Within optB88-vdW//r²SCAN+rVV10, (dimethylamino)trimethylsilane adsorbed on β-Si<sub>3</sub>N<sub>4</sub>(0001) with Cl and NH coverages of 6.0 and 6.0 nm⁻² (1.50 nm² cell) (remark: not checked against measurements) is found to have a molecular adsorption energy (negative if bound) of -0.57 eV. loss of one H atom from adsorbed CH<sub>2</sub>CH to the surface, forming CH<sub>2</sub>C* and H*, on Al-terminated RuAl(100) was studied in rev-vdW-DF2, where its d(C–H) at the transition state for the bond being cleaved equals 1.81 Å, its imaginary frequency of the transition state (magnitude, rigid slab) equals 684 cm-1, its Bader charge on the adsorbate in the transition state (net) equals -2.12 e and its ZPVE correction to the forward barrier height equals -0.15 eV. polar orthorhombic (Pca21) ZrO2 with Ca on 3.12% of the cation sites and compensating vacancies on 1.56% of the O sites ((001) film at 0% biaxial strain, one quasi-random Zr31CaO63 cell) was studied in r2SCAN (remark: not checked against measurements), where its tr(ε^S)/3 (static, relative) equals 25.8, its static dielectric constant normal to the film at fixed strain equals 28.4, its mean optical dielectric constant equals 4.96, its κ along the long axis a (static, fixed strain) equals 21.8, its low-frequency dielectric constant along [010], clamped cell equals 27.3 and its static dielectric constant parallel to the polarization axis c at constant strain equals 28.4. the AlH/Co(0001) adsorption system was studied in optB88-vdW//rev-vdW-DF2 (remark: the same calculation in rev-vdW-DF2 missed its lab check), where its formation energy using bulk aluminum and the gas-phase H<sub>2</sub> molecule as references equals -0.85 eV. Within DD-r²SCAN, V<sub>Ga</sub> in monoclinic gallium oxide (on the Ga site with 4 O neighbours at a mean 1.84 Å, net spin 3 μB at charge +2 and 2 μB at charge +1) (remark: the same atoms are lower as another defect; the spin is unsure; such values missed their lab check) is found to have a vertical luminescence energy for conduction-band electron capture, initial defect charge +2 of 2.85 eV. Within ωB97M-V//ωB97X-D3(BJ), anion dissociation (RuOCl<sub>3</sub>⁻ → RuOCl<sub>2</sub> + Cl⁻, gas phase) (remark: not checked against measurements; a ground state's spin is unsure) is found to have a fragmentation energy at 0 K of 2.65 eV. Within r²SCAN+rVV10, a surface O atom (bonded to Si, and to Hf of the adsorbate; 0.3 Å below the adsorbate-free surface's top heavy atom) beside the adsorbed product of the step O-HfCl3* + HCOOH → O-HfCl2(O2CH)* + HCl (earlier: HfCl4 binds at O-H and loses Cl as HCl) on α-cristobalite SiO2(101) with 4.9 single silanols per nm² (coverage 0.61 per nm²) (remark: the product may have lower forms) is found to have a d(O–Si) of 1.62 Å and a substrate–adsorbate bond distance d(O–Hf) of 1.93 Å. The reaction In-O + HF → In-F + H-O of one molecule with one In-O bond in amorphous In2O3 (at one 2.14 Å bond picked as typical, with the attacked In bonded to 6 O, and the leaving O to 3 In at angles of 100° and 118° to the bond, in the product) was studied in r²SCAN+rVV10 (remark: a learned potential made the glass; other bonds change too; the molecule falls apart with no barrier; the attacked bond doesn't fully break), where its r(In_attacked–O_leaving) equals 2.21 Å, its In(attacked)–F(molecule) distance equals 2.47 Å, its interatomic distance between the reacting molecule's F and the migrating H equals 2.51 Å and its d(O_leaving–H_transferred) equals 1.02 Å. Mo<sub>Ge</sub> in cristobalite-like germanium diselenide [#122] was studied in DD-RSH-CAM, where its nearest-neighbour distance d<sub>NN</sub> of Mo (neighbour: Se), charge +1 equals 2.34 Å, its displacement of Mo from the lattice site in charge state +1 equals 0.02 Å, its nearest-neighbour distance d<sub>NN</sub> of Mo (neighbour: Se), charge 0 equals 2.40 Å, its displacement of Mo from the lattice site in charge state 0 equals 0.01 Å, its nearest-neighbour distance d<sub>NN</sub> of Mo (neighbour: Se), charge -1 equals 2.46 Å and its displacement of Mo from the lattice site in charge state -1 equals 0.29 Å. Within transition-state theory on optB88-vdW//r²SCAN+rVV10, the reaction RuO4 → RuO3* + O* at a full inhibitor layer of pyridine (bound by pyridine → C5H4N* + ½ H2; 4.5 per nm²), less one molecule per cell, on bare TiN(100) (1.78 nm² cell, gas at 10 Pa) (remark: not checked against measurements; its electronic state is in doubt; the product can fall back, so it assumes a further step that takes 1 s; with estimated vibrations) is found to have a lg(r<sub>net</sub> / s⁻¹) per site, competing pathways excluded, T = 150 °C of -0.8, a lg(r<sub>net</sub> / s⁻¹) per site, competing pathways excluded, T = 250 °C of -0.5 and a lg(r<sub>net</sub> / s⁻¹) per site, competing pathways excluded, T = 350 °C of -0.2. Within r2SCAN, an In atom (bonded to 5 O; 2.52 Å from the defect) at interstitial H (charge +1; as a hydroxyl; nearest metals In at 2.3 Å, Ga at 2.4 Å, In at 2.5 Å, Ga at 2.6 Å and Ga at 2.9 Å) in a-InGaZnO<sub>4</sub> (remark: such values missed their lab check, which had only other elements; a learned potential made the glass) is found to have an indium-115 quadrupolar coupling C_Q of 99 MHz and an EFG tensor asymmetry of 0.70. Within transition-state theory on HSE06-D3(BJ)//r²SCAN+rVV10, the reaction ZrCl4 → ZrCl3* + Cl* (dissociative adsorption) on bare HfO<sub>2</sub>(-111) slab of the monoclinic polymorph (1.31 nm² cell) (remark: r2SCAN+rVV10 missed its lab check on barriers) is found to have a log10 of the rate constant in s⁻¹ from the adsorbed state at 100 °C of 6.4, a log10 of the rate constant in s⁻¹ from the adsorbed state at 200 °C of 7.8, a log10 of the rate constant in s⁻¹ from the adsorbed state at 300 °C of 8.6 and a log10 of the rate constant in s⁻¹ from the adsorbed state at 400 °C of 9.3.